Computed values

## stannite-type Cu2CdSiTe4, +0.8% [110] uniaxial strain
PBEsol results
calculated energy gap: 0.32 eV

## cubic CaMg4La in F-43m, No. 216
r2SCAN results
volume per atom: 28.3 Å^3/atom